We ran r2SCAN+rVV10 on the reaction Ga(CH3)3(g) → Ga(CH3)2* + CH3* (dissociative adsorption; Ga(CH3)2 goes to the P atom and CH3 to the In atom) at two top atoms that face each other across a trough (bare In and bare P) on clean InP(110) (1.47 nm² cell) and found that its d_Ga–P (newly formed bond, final state) is 2.41 Å and its d_C–In (newly formed bond, final state) is 2.26 Å.